DFT results

| Formula | System | Functional | Remark | Ground-state IAO charge of Ga [e] |
|---|---|---|---|---|
| GaN(0001)–Al$_{2}$O$_{3}$ interface structure | Ga atom (bonded to 2 O at 1.87 to 2.07 Å and 2 N at 1.96 to 1.97 Å; 2.6 Å from the defect's centre; 0.5 Å into the GaN from the interface at the Ga face (0001) of GaN) at an N vacancy with added 2 F (charge +1; 1.1 Å into the GaN from the interface at the Ga face (0001) of GaN) in a stack | DFT-HSE06 | one small model of the interface; the glass has partly ordered; includes a wider rearrangement of the stack | 1.02 |